Computed values

Task: estimate the PBEsol on HSE06 geometries result for interstitial H (charge +1; 1.9 Å into the amorphous Al2O3 from the interface; nearest its centre are H at 0.0 Å, O at 1.0 Å and O at 2.3 Å) in a stack of amorphous HfO2 on amorphous Al2O3 (remark: atoms' shifts narrowly missed their lab check; one small model of the interface).
Answer: change in initial-state O 1s binding energy caused by the defect at one atom 3.1 Å from its centre 0.51 eV, change in initial-state O 1s binding energy caused by the defect at one atom 3.2 Å from its centre 0.44 eV and defect-induced chemical shift of the oxygen 1s binding energy (initial state, one atom, lower-valued of 2 environments at 3.3 Å from the defect centre) 0.22 eV

Q: What does rev-vdW-DF2 give for Al(N(CH3)2)3* + Ti(CH3)Cl3* → Al(N(CH3)2)3Cl* + Ti(CH3)Cl2* on the Al-terminated Al3Ti(110) surface (remark: this method missed its lab check)?
A: The Ea relative to separately adsorbed reactants is 1.34 eV.

Q: What does rev-vdW-DF2 give for TaF5* on Al3Ta(110) (Al-terminated) with 2.9 I per nm² pre-adsorbed (simulation cell of 1.4 nm² in the surface plane) (remark: this method missed its lab check on clean surfaces; an adsorbed state may be short-lived)?
A: The surface binding energy of the adsorbate, Eb (negative if bound) is -2.07 eV and the adsorption energy difference from the bare surface (positive if weaker) is 0.14 eV.

Task: estimate the r2SCAN-D4/SMD//B3LYP-D4 with 12 explicit outer waters result for the aqueous equilibrium [Y(C2HO4)(H2O)6]²⁺ + H2O ⇌ [Y(C2O4)(H2O)7]⁺ + H⁺ (ligand, in any protonation state: oxalate) (remark: the same calculation in ωB97M-V/SMD missed its lab check; the method's mean absolute error on like measurements is 2.6 log units).
Answer: pKa (25 °C) -3.5

Q: What does r2SCAN+rVV10 give for the etch step (*Ge)2(*SiCl)GeCl → (*Ge)2GeCl2 + *Si (Cl moving from its neighbour; once the site has reacted with 1 Cl2) on clean Si0.5Ge0.5(100)-p(2×2) with buckled dimers (periodic slab with a lateral area of 1.22 nm²) (remark: this method missed its lab check on barriers; one random arrangement of the alloy)?
A: The ΔE‡ is 2.03 eV.

Task: estimate the RPBE//r2SCAN+rVV10 result for the reaction Co* + F* + Al(CH3)3(g) → Co(CH3)* + AlF(CH3)2(g) at a top Co atom (originally bonded to 5 F) on CoF2(110) slab (lateral cell area of 1.25 nm²) (remark: not checked against measurements; its electronic state is in doubt).
Answer: reaction energy of the ligand uptake step 0.03 eV

Task: estimate the PBEsol on HSE06 geometries result for Ga_{Mg} in rock-salt MgO (charge 0, spin 1/2, about Oh symmetry, nucleus: Ga with 6 O at 2.16 to 2.19 Å, part of the defect and with the most spin) (remark: this charge is never the stable one).
Answer: ⁶⁹Ga quadrupole coupling constant 0.00 MHz and local spin population from Voronoi analysis 0.309 electrons

Task: estimate the r2SCAN result for an O atom (bonded to 1 In and 2 Ga; 2.83 Å from the defect) at interstitial H (charge +1; as a hydroxyl; nearest metals Ga at 2.4 Å, In at 2.6 Å, In at 2.7 Å, In at 2.9 Å and Ga at 3.1 Å) in a-InGaO (In:Ga = 1:2) (remark: such values missed their lab check; a learned potential made the glass; the sign means little, as η is near 1).
Answer: ¹⁷O C_Q -4.53 MHz and quadrupolar asymmetry 0.97

Task: estimate the HSE06 (relaxed in HSE06) result for amorphous indium gallium tin oxide (In:Ga:Sn = 4:1:1 in atomic ratio) with interstitial hydrogen (155-atom supercell, sample 3) (remark: a learned potential made the glass; not checked against measurements; the RPA puts such levels lower in energy).
Answer: thermodynamic transition level (+1/-1) below EC (most favorable site per charge state, only hydride configurations at q = -1) -1.31 eV and depth of the thermodynamic transition level ε(+1/-1) below the CBM, using the most stable site for each charge -0.59 eV

Q: What does B3LYP-D4/C-PCM give for the second transition state in the aqueous cleavage of the Si-C bond of SiF3-CH2NH2 (a cluster model of a low-k film, as made or after a plasma) by HF2⁻ (3 further explicit waters, etchant at 1 mol/L, associative path; at this point: Si-F forms)?
A: The Si–C_LG distance (LG: leaving group) is 1.908 Å, the abs(ν_imag) is 73 cm⁻¹, the r(Si–F, forming) is 2.862 Å and the angle between the incoming and leaving groups at the reaction center is 76 deg.

Q: What does TASK give for interstitial Ti near the interface of SiO2 on Si(001) (model 2) (1.0 Å into the Si from interface 1, bonded to 3 O + 1 Si at charge +2, bonded to 3 O + 1 Si at charge -1) (remark: one site in one model; not converged with the cell's size)?
A: The effective U for charge state +1 is 1.57 eV.

Q: What does rev-vdW-DF2 give for an antiparallel bilayer of CdI2-type ZnCl2 on HfS2 in AbC BaC stacking (sites lettered from the bottom, anions in capitals, strained to a common lattice) (remark: not checked against measurements)?
A: The valence band edge Ev relative to the vacuum above the top surface is -6.407 eV and the conduction-band minimum (CBM) measured from the upper-surface vacuum level is -5.325 eV.

Task: estimate the HSE06 result for scandium adatom on a free-standing trigonal-prismatic (2H) MoSe2 monolayer (remark: the same atoms are lower as another defect; such sites, shapes and spins missed their lab check).
Answer: perpendicular height of the Sc atom above the sheet's outermost atomic plane for q = +1 1.76 Å, Bader charge of the Sc atom in charge state +1 1.25 e, shortest Sc–Se interatomic distance at charge 0 2.66 Å, perpendicular height of the Sc atom above the sheet's outermost atomic plane for q = 0 1.84 Å, Bader charge of the Sc atom in charge state 0 1.03 e and shortest Sc–Se interatomic distance at charge -1 2.39 Å

Q: What does r2SCAN on r2SCAN+rVV10 geometries give for a surface Si atom (bonded to 3 C, and to O of the adsorbate; level with the adsorbate-free surface's top heavy atom; one of 2 alike) beside reacted acetylacetone (enol) (split into C5H7O2 (on C and Si) and H (on C)) on bare 4H-SiC(11-20) (surface concentration Γ = 0.93 nm⁻²) (remark: other products may be lower)?
A: The ground-state QTAIM charge of Si is 2.90 e, the Bader charge of Si with the core hole (hole charge included) is 2.25 e and the CLS_max − CLS_min for Si 2p3/2 over like atoms (initial state) is 0.23 eV.

Task: estimate the HSE06 on r2SCAN geometries result for an O atom (bonded to 2 In and 1 Ga; to 2 In, 1 Ga and 1 Zn without the defect; 2.52 Å from the defect) at an O vacancy with one H 4.1 Å away (charge -1; as H on metal; the missing O was bonded to 2 Ga and 1 Zn; the metals nearest to the vacant site are In at 2.0 Å, In at 2.1 Å, In at 2.4 Å, Ga at 2.8 Å and Ga at 3.5 Å) in amorphous InGaZnO4 (remark: such values missed their lab check; a learned potential made the glass; it may ionize in a larger cell; metals trap two of the electrons, and in HSE06 such forms are almost never as stable as charge +1).
Answer: ¹⁷O C_Q 5.72 MHz

Q: What does LDA give for polar orthorhombic (Pca21) HfO2 with Ce on 12.5% of the cation sites ((001) film at -2% biaxial strain, one quasi-random Hf28Ce4O64 cell, uniform polarization reversal with the polar and spacer layers swapping roles) (remark: the same calculation in r2SCAN+rVV10 missed its lab check; real films switch at far lower fields)?
A: The Ec,int from the path's maximum slope, forward direction is 13.0 MV/cm and the homogeneous-switching coercive field from the path's steepest slope, backward is 11.2 MV/cm.